Computed values

Task: estimate the r2SCAN+rVV10//rev-vdW-DF2 result for NH3 on (131)-oriented C54 TiSi2 with a mixed Si/Ti terminating layer (crystal axes chosen so that a < b < c) (remark: the same calculation in rev-vdW-DF2 missed its lab check).
Answer: adsorption energy (negative if bound) -1.57 eV

Task: estimate the r2SCAN+rVV10//rev-vdW-DF2 result for SiO adsorbed on Mo(111) (remark: the same calculation in rev-vdW-DF2 missed its lab check).
Answer: adsorption energy (negative if bound) -4.70 eV and formation energy (against H2O(g), SiH4(g) and H2(g)) -2.95 eV